formula & space group & method & result \\
\hline
In5Sn6 & C2/m, #12 & r2SCAN meta-GGA & electrons per atom (filled shells, In 5s) 1.3; band centre from the Fermi level (filled shells, In 5s) -4.96 eV; electrons per atom (filled shells, In 5p) 1.8; band centre from the Fermi level (filled shells, In 5p) -3.82 eV; electrons per atom (filled shells, Sn 5s) 1.5; band centre from the Fermi level (filled shells, Sn 5s) -6.84 eV \\
CrMnVW & F-43m, #216 & r2SCAN meta-GGA & electrons per atom (filled shells, Mn 3d) 5.9; band centre from the Fermi level (filled shells, Mn 3d) -2.53 eV \\